Simulation summary

Within PBE+D3(BJ), hexagonal lithium iodide (remark: doubtful: it includes the strain energy of another functional's geometry) is found to have a ΔE relative to the B1 phase of 32.31 meV per atom.